DFT results

Calculations on the point defect Zn$_{\mathrm{Sn}}$ in rutile tin(IV) oxide [No. 136] (charge -1, spin 1/2, about Cs symmetry, nucleus: Sn with 6 O at 2.00 to 2.13 Å, 2.13 Å from the atom with the most spin) with DD-PBE0 on HSE06 geometries (remark: the isotropic part lacks core polarization) yield a ¹¹⁹Sn isotropic hyperfine parameter of 143 MHz and a ¹¹⁹Sn dipolar hyperfine coupling T (A∥ = a$_{iso}$ + 2T) of 5.48 MHz.